First-principles data

optB88-vdW on rev-vdW-DF2 geometries gives an ordered monolayer of the alcohol C4H10O (R-OH → RO* + H*, R = butyl, H* on a surface anion) on clean anatase TiO2(101) surface (areal density 5.17 nm⁻², 2-molecule supercell) (remark: this kind of calculation missed its lab check; such changes were mostly too negative; protons moved, so the layer isn't quite the equation's product) a Φ_coated − Φ_uncoated (step in E_vac at zero band bending) of -2.14 eV. r²SCAN+rVV10 on rev-vdW-DF2 geometries predicts that an ordered monolayer of the phosphonic acid C7H9O3P (R-PO(OH)2 → RPO3H* + H*, R = benzyl, H* on a surface anion) on bare wurtzite ZnO(10-10) (areal density 2.39 nm⁻², 2-molecule supercell) (remark: this kind of calculation missed its lab check; such changes were mostly too negative; protons moved, so the layer isn't quite the equation's product) has a Φ_coated − Φ_uncoated (step in E_vac at zero band bending) of -0.56 eV. rev-vdW-DF2 predicts that an ordered monolayer of the silanetriol C10H7F17O3Si (O-H* + R-Si(OH)3 → O-Si(OH)2R* + H2O, R = 1H,1H,2H,2H-perfluorodecyl) on α-quartz SiO2(0001) surface with a geminal silanol density of 9.7 nm⁻² (areal density 2.44 nm⁻², 1-molecule supercell) (remark: this kind of calculation missed its lab check; such changes were mostly too negative; the silanes aren't cross-linked) has a Φ_coated − Φ_uncoated (step in E_vac at zero band bending) of 0.87 eV. BEEF-vdW on rev-vdW-DF2 geometries gives an ordered monolayer of the thiol C8H18S (R-SH → RS* + ½ H2, R = octyl) on pristine Au(111) (areal density 4.58 nm⁻², 1-molecule supercell) (remark: this kind of calculation missed its lab check; without the metal adatoms that real thiolates bind; such changes were mostly too negative; without the herringbone reconstruction) a ΔWF upon coating of -1.22 eV.